Computed values

With scalar-relativistic Hartree-Fock, we obtain for an isolated neutral K–Ni atom pair (lowest electronic state found, spin-unrestricted) (remark: unlike r2SCAN's) a number of unpaired electrons (nα − nβ) at r = 0.25 Å of 3, a number of unpaired electrons (nα − nβ) at r = 0.35 Å of 3 and a number of unpaired electrons (nα − nβ) at r = 0.4 Å of 3.

Calculations on an isolated pair of neutral Cl and Ge atoms (lowest electronic state found, spin-unrestricted) with scalar-relativistic r2SCAN yield a number of unpaired electrons (nα − nβ) at r = 0.2 Å of 1, a number of unpaired electrons (nα − nβ) at r = 0.25 Å of 1, a number of unpaired electrons (nα − nβ) at r = 0.3 Å of 1, a number of unpaired electrons (nα − nβ) at r = 0.35 Å of 1, a number of unpaired electrons (nα − nβ) at r = 0.4 Å of 1 and a number of unpaired electrons (nα − nβ) at r = 0.45 Å of 1.

With scalar-relativistic Hartree-Fock, we obtain for an isolated neutral I–Os atom pair (lowest electronic state found, spin-unrestricted) (remark: unlike r2SCAN's) a number of unpaired electrons (nα − nβ) at r = 0.6 Å of 3, a number of unpaired electrons (nα − nβ) at r = 0.7 Å of 3, a number of unpaired electrons (nα − nβ) at r = 1.2 Å of 1, a number of unpaired electrons (nα − nβ) at r = 1.5 Å of 3, a number of unpaired electrons (nα − nβ) at r = 2.2 Å of 5 and a number of unpaired electrons (nα − nβ) at r = 2.4 Å of 5.

Calculations on an isolated pair of neutral Ba and Hg atoms (lowest electronic state found, spin-unrestricted) with scalar-relativistic CCSD(T) (remark: less sure, as one determinant describes the pair poorly; unlike r2SCAN's) yield a number of unpaired electrons (nα − nβ) at r = 0.8 Å of 4.

Calculations on an isolated neutral Si–Ar atom pair (lowest electronic state found, spin-unrestricted) with scalar-relativistic Hartree-Fock (remark: unlike r2SCAN's) yield a number of unpaired electrons (nα − nβ) at r = 0.15 Å of 2, a number of unpaired electrons (nα − nβ) at r = 0.45 Å of 2, a number of unpaired electrons (nα − nβ) at r = 0.5 Å of 2, a number of unpaired electrons (nα − nβ) at r = 0.6 Å of 2, a number of unpaired electrons (nα − nβ) at r = 0.7 Å of 2 and a number of unpaired electrons (nα − nβ) at r = 0.8 Å of 2.

With scalar-relativistic ωB97M-V, we obtain for an isolated pair of neutral Sc and La atoms (lowest electronic state found, spin-unrestricted) (remark: unlike r2SCAN's) a number of unpaired electrons (nα − nβ) at r = 0.45 Å of 2, a number of unpaired electrons (nα − nβ) at r = 1.8 Å of 0.00 and a number of unpaired electrons (nα − nβ) at r = 2.4 Å of 0.00.

With scalar-relativistic r2SCAN, we obtain for an isolated neutral Fe–Ge atom pair (lowest electronic state found, spin-unrestricted) a number of unpaired electrons (nα − nβ) at r = 1.3 Å of 2, a number of unpaired electrons (nα − nβ) at r = 1.4 Å of 2, a number of unpaired electrons (nα − nβ) at r = 1.5 Å of 2 and a number of unpaired electrons (nα − nβ) at r = 1.6 Å of 2.

Calculations on an isolated neutral Be–La atom pair (lowest electronic state found, spin-unrestricted) with scalar-relativistic MP2 (remark: less sure, as one determinant describes the pair poorly; unlike r2SCAN's) yield a number of unpaired electrons (nα − nβ) at r = 1.8 Å of 3.